Relaxed structures from a DFT study of SiH3Cl adsorbed on Ni/Si-terminated NiSi(111) precovered with 8.6 CO per nm²

They can include metastable forms and reference structures, such as a clean host or a free molecule. Learned potentials proposed many of the starting structures, and made any amorphous part.

A slab (C10ClH3Ni42O10Si49), relaxed in rev-vdW-DF2 with the first 51 atoms held:
115
Lattice="12.2077 0 0 -3.6401 9.4845 0 0 0 27.5" pbc="T T F"
Si 10.925 0.632 6
Si 5.643 3.794 6
Si 0.36 6.955 6
Ni 10.224 2.833 6.214
Ni 4.942 5.995 6.214
Ni -0.341 9.156 6.214
Si 5.426 0.475 6.349
Si 0.144 3.637 6.349
Si 7.069 6.798 6.349
Si 1.746 1.488 6.425
Si 8.671 4.65 6.425
Si 3.389 7.811 6.425
Ni 3.874 2.291 6.56
Ni -1.409 5.453 6.56
Ni 5.516 8.614 6.56
Si 8.455 1.331 6.774
Si 3.172 4.492 6.774
Si -2.11 7.654 6.774
Ni 6.365 2.25 7.511
Ni 1.083 5.412 7.511
Ni 8.008 8.573 7.511
Ni -0.119 1.743 7.78
Ni 6.806 4.905 7.78
Ni 1.523 8.066 7.78
Si 9.998 2.662 8.517
Si 4.716 5.824 8.517
Si -0.567 8.985 8.517
Ni 2.372 1.702 8.731
Ni 9.297 4.863 8.731
Ni 4.015 8.025 8.731
Si 6.102 0.357 8.942
Si 4.499 2.505 8.866
Si 0.82 3.518 8.942
Si -0.783 5.667 8.866
Si 7.745 6.68 8.942
Si 6.142 8.828 8.866
Ni 8.229 1.16 9.077
Ni 2.947 4.321 9.077
Ni -2.336 7.483 9.077
Si 0.603 0.2 9.291
Si 7.528 3.361 9.291
Si 2.246 6.522 9.291
Ni 10.721 1.119 10.028
Ni 5.438 4.28 10.028
Ni 0.156 7.441 10.028
Ni 4.236 0.612 10.296
Ni -1.046 3.773 10.296
Ni 5.879 6.934 10.296
Si 2.147 1.531 11.033
Si 9.072 4.692 11.033
Si 3.789 7.854 11.033
Ni 8.358 6.858 11.204
Ni 6.679 0.578 11.288
Ni 1.387 3.742 11.302
Si 8.837 1.378 11.351
Si 5.192 2.418 11.432
Si 3.562 4.557 11.379
Si -1.704 7.678 11.397
Si 6.859 8.703 11.435
Ni 2.041 6.33 11.462
Ni 7.303 3.204 11.633
Si -0.072 5.546 11.559
Ni -3.249 9.473 11.623
Si -0.293 2.236 11.871
Si 6.502 5.418 11.892
Si 1.308 8.508 11.878
Ni 9.751 3.106 12.591
Ni 4.967 8.913 12.64
Ni -0.793 9.464 12.579
Ni 3.308 2.651 12.657
Ni -1.993 5.783 12.825
Ni 4.292 6.29 12.78
Si 8.167 6.618 13.513
Si 6.46 0.323 13.612
Si 2.193 6.585 13.721
Ni 5.877 2.583 13.809
Si 1.149 3.652 13.788
Si 0.944 0.449 13.871
Si 9.516 1.15 13.88
Si 7.913 3.809 13.866
Ni 7.418 8.825 13.864
Si 4.201 4.335 14.009
Si -1.107 7.56 13.979
Ni -0.613 2.095 14.246
Si 3.887 1.227 14.257
Ni 6.233 5.425 14.309
Ni 1.026 8.523 14.292
Si -1.538 4.239 14.397
Si 5.356 7.564 14.351
Ni 0.177 5.726 14.478
C 8.051 0.144 14.553
C 2.787 3.243 14.605
C -2.026 8.704 15.282
O 3.089 2.141 15.47
C 6.209 2.376 15.545
O 4.61 8.591 15.504
C 9.135 4.037 15.561
C 7.373 8.613 15.638
C -0.515 2.102 16.039
C 6.357 5.498 16.096
C 1.206 8.66 16.07
C -0.046 5.735 16.255
O -1.99 8.738 16.481
O 6.373 2.199 16.672
O 8.87 3.966 16.719
O 7.404 8.485 16.782
O -0.418 2.128 17.182
O 6.474 5.561 17.235
Cl 3.232 5.979 17.183
O 1.35 8.791 17.2
O -0.196 5.707 17.395
H 1.88 3.476 17.767
H 4.314 3.442 18.088
Si 3.06 4.21 18.283
H 2.878 4.602 19.703

A slab (C10ClH3Ni42O10Si49), relaxed in rev-vdW-DF2 with the first 51 atoms held:
115
Lattice="12.2077 0 0 -3.6401 9.4845 0 0 0 27.5" pbc="T T F"
Si 10.925 0.632 6
Si 5.643 3.794 6
Si 0.36 6.955 6
Ni 10.224 2.833 6.214
Ni 4.942 5.995 6.214
Ni -0.341 9.156 6.214
Si 5.426 0.475 6.349
Si 0.144 3.637 6.349
Si 7.069 6.798 6.349
Si 1.746 1.488 6.425
Si 8.671 4.65 6.425
Si 3.389 7.811 6.425
Ni 3.874 2.291 6.56
Ni -1.409 5.453 6.56
Ni 5.516 8.614 6.56
Si 8.455 1.331 6.774
Si 3.172 4.492 6.774
Si -2.11 7.654 6.774
Ni 6.365 2.25 7.511
Ni 1.083 5.412 7.511
Ni 8.008 8.573 7.511
Ni -0.119 1.743 7.78
Ni 6.806 4.905 7.78
Ni 1.523 8.066 7.78
Si 9.998 2.662 8.517
Si 4.716 5.824 8.517
Si -0.567 8.985 8.517
Ni 2.372 1.702 8.731
Ni 9.297 4.863 8.731
Ni 4.015 8.025 8.731
Si 6.102 0.357 8.942
Si 4.499 2.505 8.866
Si 0.82 3.518 8.942
Si -0.783 5.667 8.866
Si 7.745 6.68 8.942
Si 6.142 8.828 8.866
Ni 8.229 1.16 9.077
Ni 2.947 4.321 9.077
Ni -2.336 7.483 9.077
Si 0.603 0.2 9.291
Si 7.528 3.361 9.291
Si 2.246 6.522 9.291
Ni 10.721 1.119 10.028
Ni 5.438 4.28 10.028
Ni 0.156 7.441 10.028
Ni 4.236 0.612 10.296
Ni -1.046 3.773 10.296
Ni 5.879 6.934 10.296
Si 2.147 1.531 11.033
Si 9.072 4.692 11.033
Si 3.789 7.854 11.033
Ni 8.357 6.858 11.203
Ni 6.681 0.578 11.285
Ni 1.388 3.743 11.303
Si 8.838 1.38 11.352
Si 5.195 2.417 11.431
Si 3.563 4.557 11.378
Si -1.705 7.677 11.397
Si 6.857 8.703 11.438
Ni 2.04 6.33 11.461
Ni 7.302 3.204 11.634
Si -0.073 5.546 11.558
Ni -3.25 9.473 11.621
Si -0.292 2.236 11.873
Si 6.502 5.419 11.891
Si 1.311 8.509 11.879
Ni 9.749 3.107 12.594
Ni 4.964 8.919 12.643
Ni -0.795 9.462 12.579
Ni 3.315 2.646 12.654
Ni -1.995 5.782 12.826
Ni 4.289 6.292 12.778
Si 8.165 6.622 13.514
Si 6.458 0.337 13.613
Si 2.185 6.581 13.718
Ni 5.868 2.591 13.817
Si 1.144 3.66 13.777
Si 0.942 0.442 13.872
Si 9.516 1.153 13.89
Si 7.907 3.806 13.867
Ni 7.412 8.826 13.871
Si 4.196 4.335 14.003
Si -1.104 7.558 13.976
Ni -0.608 2.098 14.247
Si 3.87 1.225 14.267
Ni 6.23 5.427 14.306
Si 5.35 7.566 14.349
Ni 1.027 8.527 14.289
Si -1.545 4.238 14.402
Ni 0.171 5.725 14.486
C 8.046 0.148 14.556
C 2.779 3.243 14.594
C -2.029 8.692 15.283
O 3.069 2.151 15.468
O 4.602 8.589 15.505
C 6.154 2.395 15.564
C 9.124 4.034 15.563
C 7.362 8.64 15.647
C -0.423 2.136 16.035
C 6.35 5.522 16.09
C 1.265 8.612 16.058
C -0.065 5.741 16.264
O -1.999 8.718 16.482
O 6.292 2.232 16.696
O 8.852 3.967 16.719
O 7.387 8.534 16.793
O -0.24 2.197 17.165
Cl 3.153 5.483 17.179
O 6.463 5.618 17.228
O 1.469 8.687 17.186
O -0.234 5.728 17.4
H 4.392 7.829 18.367
Si 3.672 6.625 18.853
H 2.408 6.979 19.545
H 4.538 5.776 19.708

A slab (C10ClH3Ni42O10Si49), relaxed in rev-vdW-DF2 with the first 51 atoms held:
115
Lattice="12.2077 0 0 -3.6401 9.4845 0 0 0 27.5" pbc="T T F"
Si 10.925 0.632 6
Si 5.643 3.794 6
Si 0.36 6.955 6
Ni 10.224 2.833 6.214
Ni 4.942 5.995 6.214
Ni -0.341 9.156 6.214
Si 5.426 0.475 6.349
Si 0.144 3.637 6.349
Si 7.069 6.798 6.349
Si 1.746 1.488 6.425
Si 8.671 4.65 6.425
Si 3.389 7.811 6.425
Ni 3.874 2.291 6.56
Ni -1.409 5.453 6.56
Ni 5.516 8.614 6.56
Si 8.455 1.331 6.774
Si 3.172 4.492 6.774
Si -2.11 7.654 6.774
Ni 6.365 2.25 7.511
Ni 1.083 5.412 7.511
Ni 8.008 8.573 7.511
Ni -0.119 1.743 7.78
Ni 6.806 4.905 7.78
Ni 1.523 8.066 7.78
Si 9.998 2.662 8.517
Si 4.716 5.824 8.517
Si -0.567 8.985 8.517
Ni 2.372 1.702 8.731
Ni 9.297 4.863 8.731
Ni 4.015 8.025 8.731
Si 6.102 0.357 8.942
Si 4.499 2.505 8.866
Si 0.82 3.518 8.942
Si -0.783 5.667 8.866
Si 7.745 6.68 8.942
Si 6.142 8.828 8.866
Ni 8.229 1.16 9.077
Ni 2.947 4.321 9.077
Ni -2.336 7.483 9.077
Si 0.603 0.2 9.291
Si 7.528 3.361 9.291
Si 2.246 6.522 9.291
Ni 10.721 1.119 10.028
Ni 5.438 4.28 10.028
Ni 0.156 7.441 10.028
Ni 4.236 0.612 10.296
Ni -1.046 3.773 10.296
Ni 5.879 6.934 10.296
Si 2.147 1.531 11.033
Si 9.072 4.692 11.033
Si 3.789 7.854 11.033
Ni 8.366 6.87 11.204
Ni 6.693 0.59 11.275
Ni 1.392 3.734 11.282
Si 8.851 1.39 11.354
Si 5.219 2.424 11.427
Si 3.567 4.562 11.368
Si -1.698 7.695 11.409
Si 6.865 8.704 11.427
Si -0.13 5.547 11.494
Ni 7.324 3.21 11.633
Ni 1.987 6.313 11.556
Ni -3.246 9.475 11.612
Si -0.32 2.213 11.839
Si 6.546 5.423 11.874
Si 1.314 8.546 11.863
Ni 3.326 2.635 12.625
Ni 9.774 3.117 12.603
Ni 4.983 8.933 12.636
Ni -0.764 9.483 12.581
Ni 4.392 6.311 12.71
Ni -1.997 5.794 12.839
Si 8.185 6.63 13.521
Si 6.512 0.389 13.61
Si 1.202 3.466 13.652
Si 2.451 6.884 13.715
Ni 5.952 2.638 13.829
Si 0.982 0.435 13.856
Si 9.552 1.163 13.884
Si 7.984 3.87 13.871
Si 4.253 4.334 13.924
Ni 7.455 8.839 13.867
Ni 0.43 5.68 13.968
Si -1.032 7.557 13.975
Si 3.947 1.281 14.262
Ni -0.575 2.092 14.253
Ni 6.256 5.43 14.31
Si 5.428 7.58 14.328
Ni 1.071 8.611 14.3
Si -1.458 4.272 14.39
C 8.092 0.159 14.559
C 2.825 3.276 14.558
C -1.973 8.71 15.275
O 3.136 2.209 15.455
O 4.652 8.586 15.487
C 6.259 2.413 15.571
C 9.175 4.144 15.554
C 7.414 8.625 15.642
C 0.957 5.514 15.662
C -0.415 2.114 16.048
C 6.189 5.496 16.104
C 1.236 8.632 16.084
O -1.964 8.799 16.473
O 6.398 2.232 16.7
O 8.857 4.175 16.698
O 1.336 5.361 16.739
O 7.436 8.485 16.784
H -1.389 6.197 16.885
O -0.244 2.145 17.18
O 6.089 5.554 17.245
O 1.429 8.676 17.213
Si -1.672 6.479 18.323
H 9.095 6.788 18.503
H -0.794 7.563 18.824
Cl -1.211 4.758 19.377

A slab (C10ClH3Ni42O10Si49), relaxed in rev-vdW-DF2 with the first 51 atoms held:
115
Lattice="12.2077 0 0 -3.6401 9.4845 0 0 0 27.5" pbc="T T F"
Si 10.925 0.632 6
Si 5.643 3.794 6
Si 0.36 6.955 6
Ni 10.224 2.833 6.214
Ni 4.942 5.995 6.214
Ni -0.341 9.156 6.214
Si 5.426 0.475 6.349
Si 0.144 3.637 6.349
Si 7.069 6.798 6.349
Si 1.746 1.488 6.425
Si 8.671 4.65 6.425
Si 3.389 7.811 6.425
Ni 3.874 2.291 6.56
Ni -1.409 5.453 6.56
Ni 5.516 8.614 6.56
Si 8.455 1.331 6.774
Si 3.172 4.492 6.774
Si -2.11 7.654 6.774
Ni 6.365 2.25 7.511
Ni 1.083 5.412 7.511
Ni 8.008 8.573 7.511
Ni -0.119 1.743 7.78
Ni 6.806 4.905 7.78
Ni 1.523 8.066 7.78
Si 9.998 2.662 8.517
Si 4.716 5.824 8.517
Si -0.567 8.985 8.517
Ni 2.372 1.702 8.731
Ni 9.297 4.863 8.731
Ni 4.015 8.025 8.731
Si 6.102 0.357 8.942
Si 4.499 2.505 8.866
Si 0.82 3.518 8.942
Si -0.783 5.667 8.866
Si 7.745 6.68 8.942
Si 6.142 8.828 8.866
Ni 8.229 1.16 9.077
Ni 2.947 4.321 9.077
Ni -2.336 7.483 9.077
Si 0.603 0.2 9.291
Si 7.528 3.361 9.291
Si 2.246 6.522 9.291
Ni 10.721 1.119 10.028
Ni 5.438 4.28 10.028
Ni 0.156 7.441 10.028
Ni 4.236 0.612 10.296
Ni -1.046 3.773 10.296
Ni 5.879 6.934 10.296
Si 2.147 1.531 11.033
Si 9.072 4.692 11.033
Si 3.789 7.854 11.033
Ni 8.355 6.858 11.21
Ni 6.684 0.58 11.285
Ni 1.386 3.737 11.292
Si 8.842 1.386 11.356
Si 5.196 2.418 11.43
Si 3.559 4.555 11.369
Si -1.704 7.672 11.403
Si 6.857 8.706 11.434
Ni 2.038 6.33 11.459
Ni 7.305 3.206 11.635
Si -0.071 5.54 11.575
Ni -3.249 9.471 11.621
Si -0.3 2.231 11.873
Si 6.499 5.417 11.889
Si 1.313 8.514 11.878
Ni 9.748 3.108 12.61
Ni 4.965 8.931 12.638
Ni -0.792 9.461 12.578
Ni 3.31 2.645 12.651
Ni -1.995 5.777 12.839
Ni 4.295 6.296 12.757
Si 8.152 6.603 13.518
Si 6.465 0.349 13.615
Si 2.204 6.612 13.705
Ni 5.872 2.601 13.813
Si 1.144 3.634 13.756
Si 0.943 0.434 13.869
Si 9.518 1.156 13.914
Si 7.908 3.826 13.873
Ni 7.418 8.823 13.863
Si 4.184 4.335 13.977
Si -1.089 7.553 13.985
Si 3.875 1.228 14.264
Ni -0.606 2.094 14.255
Ni 6.194 5.423 14.305
Si 5.368 7.57 14.327
Ni 1.037 8.539 14.289
Si -1.545 4.232 14.426
Ni 0.199 5.705 14.44
C 8.049 0.143 14.561
C 2.775 3.247 14.596
C -2.004 8.702 15.287
O 3.073 2.153 15.466
O 4.61 8.57 15.492
C 6.11 2.433 15.569
C 9.093 4.181 15.556
C 7.407 8.548 15.629
C -0.334 2.109 16.032
C 6.11 5.492 16.1
C 1.307 8.604 16.059
C 0.195 5.653 16.228
O -1.96 8.743 16.484
O 6.191 2.308 16.71
O 8.763 4.337 16.69
O 7.462 8.344 16.761
O -0.047 2.156 17.141
O 5.961 5.555 17.236
O 1.546 8.655 17.179
O 0.273 5.565 17.371
Cl 8.953 1.084 17.952
H 10.177 3.411 19.2
H 7.729 3.33 19.338
Si 8.989 2.55 19.426
H 9.088 1.852 20.734
